Simulation summary

CoCuGa2 (P4/mmm) was studied in r2SCAN, where its largest local moment equals 0.99 Bohr magnetons, its spontaneous magnetization equals 0.00 T, its absolute spin polarisation at the Fermi level equals 0.00 % and its ferromagnetic stabilization energy relative to the lowest competing magnetic order equals -14.7 meV per magnetic atom.
Within r2SCAN, La3Y2Ge3 (P63/mcm) is found to have a heat of formation of -0.84 eV per atom.
Within HSE06, Ti₈Mn₆NaO₂₄ (Pmmm) is found to have a ρ of 4.57 g/cm3 and a decomposition energy (negative if stable) of 58 meV/atom.
Within HSE06, PdTaCu₃Te₄ (P-43m) is found to have a theoretical energy band gap of 1.56 eV.